Computed values

C<sub>7</sub>Nb<sub>2</sub>Ta<sub>2</sub>V<sub>3</sub> [R-3m], silicon on the carbon site (next to 6 V), 14.3% Si by r²SCAN+SOC → electronic density of states near the Fermi level (within about 0.4 eV) 0.551 states/eV per atom
B<sub>4</sub>C<sub>3</sub>Fe<sub>4</sub>Y<sub>3</sub> [I4/mmm], fluorine on the boron site (site 1 of 2), 25% F by DFT-PBEsol → electronic density of states near the Fermi level (within about 0.4 eV) 0.553 states/eV per atom, spin polarisation near the Fermi level -35.45 %, total spin magnetic moment of the cell 8.701 μ_B, highest spin magnetic moment among all atomic sites 2.500 μ_B
Ga<sub>3</sub>Mg<sub>3</sub>Ru<sub>2</sub> [P-62m], neutral ruthenium vacancy, 24-atom cell by MVS → electronic density of states near the Fermi level (within about 0.4 eV) 0.416 states/eV per atom
β-Mn-type Al<sub>2</sub>CMo<sub>3</sub> by HISS → electronic density of states near the Fermi level (within about 0.4 eV) 0.448 states/eV per atom
AgAuBaGe<sub>2</sub> [I-4m2], neutral native gold interstitial, 25-atom cell by DFT-PBEsol → electronic density of states near the Fermi level (within about 0.4 eV) 0.356 states/eV per atom
majindeite (Mg<sub>2</sub>Mo<sub>3</sub>O<sub>8</sub>), indium on the magnesium site (6-fold site), 1 in 4 by DFT-PBEsol (remark: doubtful: a label or description may not fit the structure that was computed) → electronic density of states near the Fermi level (within about 0.4 eV) 0.184 states/eV per atom
GaPdRh [I4mm], neutral rhodium-on-gallium antisite defect, 27-atom cell by hybrid DFT (HSE06) → electronic density of states near the Fermi level (within about 0.4 eV) 0.487 states/eV per atom
Ge<sub>4</sub>Si<sub>4</sub>Ti<sub>3</sub>W [P2] by hybrid DFT (HSE06) → electronic density of states near the Fermi level (within about 0.4 eV) 0.290 states/eV per atom
MnNi<sub>5</sub> [Fmmm], cadmium on the manganese site (site 1 of 2), 1 in 8 by DFT-PBEsol (remark: doubtful: it relaxed to a cell whose proportions differ from the given one's by over 8%) → electronic density of states near the Fermi level (within about 0.4 eV) 1.382 states/eV per atom, spin polarisation near the Fermi level -43.99 %, total spin magnetic moment of the cell 14.17 μ_B, highest spin magnetic moment among all atomic sites 2.803 μ_B
Bi<sub>2</sub>FeO<sub>6</sub> [P4<sub>2</sub>/mnm], titanium on the bismuth site, 1 in 8 by DFT (r2SCAN) → electronic density of states near the Fermi level (within about 0.4 eV) 0.131 states/eV per atom, spin polarisation near the Fermi level -26.06 %, total spin magnetic moment of the cell 17.15 μ_B, highest spin magnetic moment among all atomic sites 3.993 μ_B
Cr3Si-type Nb<sub>3</sub>Pt, lithium on the niobium site, 1 in 24 by DFT-PBEsol → electronic density of states near the Fermi level (within about 0.4 eV) 0.958 states/eV per atom
C<sub>4</sub>Mo<sub>3</sub>Ta<sub>3</sub> [P4mm], neutral tantalum vacancy (site 2 of 3), 40-atom cell by hybrid DFT (HSE06) → electronic density of states near the Fermi level (within about 0.4 eV) 0.359 states/eV per atom